DFT results

We ran HSE on a Mn-on-Al substitution in wurtzite aluminum nitride in P63mc (charge +1, spin 3/2, about Cs symmetry, nucleus: Al with 4 N at 1.87 to 1.89 Å, 3.16 Å from the atom with the most spin, mean of 2 alike) and found that its quadrupole coupling eQVzz/h of ²⁷Al is -2.47 MHz, its field-gradient asymmetry η is 0.86, its net spin on the atom (in its Voronoi cell) is 0.013 electrons, its net s spin on the atom (in its PAW sphere) is 0.002 electrons, its net p spin on the atom (in its PAW sphere) is 0.004 electrons and its net d spin on the atom (in its PAW sphere) is 0.003 electrons. When the Ga-vacancy pair (Ga(Al)–V(Al)) in corundum (aluminium oxide) (charge -1, spin 1, about C1 symmetry, nucleus: Al with 6 O at 1.83 to 1.96 Å, 1.87 Å from the atom with the most spin) is calculated with PBEsol on HSE06 geometries, the quadrupole coupling eQVzz/h of ²⁷Al is -1.82 MHz and the net spin on the atom (in its Voronoi cell) is -0.004 electrons.